Simulation summary

Task: estimate the r2SCAN result for AlCuSe<sub>4</sub>Sn (I-4).
Answer: length of lattice vector a 5.609 Å and lattice parameter c 11.19 Å

Q: What does r2SCAN give for MgScRhIn3 (Pmma)?
A: The length of lattice vector a is 8.782 Å, the cell length b is 3.791 Å and the lattice parameter c is 7.415 Å.